Simulation summary

Al2BAs3 [I-4m2], +1.5% biaxial strain in the (001) plane by SCAN+rVV10 -> volume 19.9 A^3/atom
Al3Ca2Cu [R-3m] by MACE-MPA-0 (machine-learned potential) -> volume 20.3 A^3/atom